Computed values

amorphous Ti0.6La0.4O1.8/4H-SiC by r2SCAN meta-GGA (remark: a learned potential made the glass) -> dielectric layer mass density 4.692 g/cm3, ε_inf (insulator) 4.375
VAu2/SiGe(110) by r2SCAN with HSE06 band edges (remark: this method failed its lab check) -> n-type Schottky barrier 0.84 eV, p-type Schottky barrier 0.20 eV
SrHfO3(010) (Pnma) grown on SrRuO3(010) (Pnma) by r2SCAN+rVV10 (remark: this method missed its lab check) -> film's static dielectric constant along the surface normal 28.6
crystalline Pd3Ir in contact with amorphous Al2O3, interfacial oxygen 4.5 nm⁻² by r2SCAN with HSE06 band edges (remark: a learned potential made the glass; doubtful) -> p-type Schottky barrier 2.536 eV
PtZn on 3C-SiC(001) by r2SCAN meta-GGA -> interface energy per unit area 1.19 J m-2
YB12(110) (Fm-3m) grown on GaF3(01-12) (R-3c) by r2SCAN+rVV10 -> minimum distance across the interface d_min 1.42 Å, interface dipole -2.19 eV
KPrS2(10-14) (R-3m) grown on InGaZnO4(11-20) (R3m) by r2SCAN+rVV10 -> work of separation 0.80 J m-2, minimum distance across the interface d_min 2.23 Å, interface dipole -0.45 eV
P-4m2 AlInAs2(100) [zincblende (110)] on Fd-3m Gd2Ti2O7(110) by r2SCAN+rVV10 with HSE06 band edges (remark: 4f levels left out) -> band offset VBM(AlInAs2) − VBM(Gd2Ti2O7) 2.35 eV, band offset CBM(AlInAs2) − CBM(Gd2Ti2O7) -0.75 eV